HISS run on HfGaAl [Pmma] finished: DOS near EF (about ±0.2 eV) = 0.327 states/eV per atom